Simulation summary

revPBE run on Sn3Te4Se2, 2D sheet (remark: doubtful: it includes the strain energy of another functional's geometry) finished: ΔE_mix vs. isostructural 2D SnTe2 and 2D SnSe2 = 7.150 meV atom⁻¹